[LDA] pyrite-type nickel disulfide [Pa-3], substitutional Se on the S site (SeS), substitution level 1/16 (remark: doubtful: it includes the strain energy of another functional's geometry): ΔE_sub = 0.65 eV
[LDA] LiMnPO4 (LMP) [I-4], (100) surface plane, d_slab = 12.1 Å: total magnetic moment per atom = 0.71 μ_B/atom
[PBEsol] C4Si3Sn [P3m1], neutral Sn-site vacancy (VSn), 32 atoms per supercell, pure elements as reference: formation energy E_f = 4.45 eV
[r2SCAN] Ge2Si [P3m1], substitutional Sb on the Si site (SbSi) (site 3 of 4), substitution level 1/12 (remark: doubtful: it includes the strain energy of another functional's geometry): ΔE_sub = 1.07 eV
[PBE] Al2AsGa2Sb3 [P3m1] (remark: doubtful: it includes the strain energy of another functional's geometry): formation energy from the elements = -0.20 eV/atom
[PET-OMat-S (machine-learned potential)] CoFe [P21/m], (010) surface plane, d_slab = 6.0 Å: surface energy γ = 2.36 J/m2
[r2SCAN] C2SiZr [P3m1], substitutional vanadium on the Si site (site 2 of 2), substitution level 1/8: net μ_spin per cell = 1 μB, maximum atom-resolved spin moment = 0.112 μB
[HSEsol] MoSi6W2 [C222]: computed Eg^dir = 1.015 eV